First-principles data

Hf8CN5 (P1), O substituting for N (site 4 of 5), 1 in 10 / BEEF-vdW (remark: doubtful: it includes the strain energy of another functional's geometry) / substitution energy E_sub: -1.55 eV
In6PAs4Sb (P3m1, no. 156), Pb-for-In substitution (Pb_In) (site 4 of 6), substituted fraction x = 1/18 / vdW-DF3-opt2 (remark: doubtful: it includes the strain energy of another functional's geometry) / substitution energy E_sub: 1.01 eV
Pd3V2 (110) surface (I4/mmm, no. 139), 3.8 Å thick film / GGA-PBEsol / electronic DOS in a window of about ±0.2 eV centered on the Fermi energy: 1.326 states/eV per atom
Co7Ir (Fm-3m, no. 225), neutral Ir-on-Co antisite defect (Ir_Co) (next to 12 Co), 32-atom supercell, Ir-rich conditions / MACE-MPA-0 (machine-learned potential) / defect formation energy: 0.19 eV
cinnabar-type mercury(II) selenide, Te-for-Se substitution (Te_Se), substituted fraction x = 1/12 / DD-PBE0 / theoretical largest gap near EF: 1.286 eV / theoretical HOMO-LUMO gap: 1.286 eV [measured: undoped HgSe (F-43m): band gap 0.0 eV (zero-gap material)]
Ni3PtCo3 (P6_3/m, no. 176) / r²SCAN / volume: 11.4 Å3/atom
Ni2Mo, (001)-cut slab, ~8 Å slab cut parallel to {0001} of the hexagonal parent structure, with Pt occupying the outermost Ni sites / GGA-PBEsol / E_vac − EF: 5.37 eV
Al2GaSc2N5 (R3m, no. 160), Ge-for-Al substitution (Ge_Al) (site 2 of 2), substituted fraction x = 1/8 / optB86b-vdW (remark: doubtful: it includes the strain energy of another functional's geometry) / substitution energy E_sub: 3.94 eV
HgCd3Te4 (11-20) surface (P3m1, no. 156), 9.2 Å thick film / GGA-PBEsol / E_vac − E_CBM: 3.92 eV
chalcopyrite CuBSe2 (I-42d, no. 122), Hg-for-B substitution (Hg_B), substituted fraction x = 1/8 / GGA-PBEsol / substitution energy E_sub: 0.89 eV
Mg3RhAg2 (P4/mmm) / r2SCAN+SOC / electronic DOS in a window of about ±0.2 eV centered on the Fermi energy: 0.280 states/eV per atom
Mo4Co2NbTa2 (C2/m, no. 12) / GGA-PBEsol / average distance d_avg from Co to the 14 nearest atoms: 2.840 Å